DFT results

At the r2SCAN level, In3 Sn3 U2 (Pmmm) shows a worst-axis resistivity scaling figure of merit ρ0 × λ of 15.0 ×10⁻¹⁶ Ω m².
According to r2SCAN, Ag4 Mg1 O8 Pd3 (C2/m) has a formation energy per atom of -0.7 eV per atom.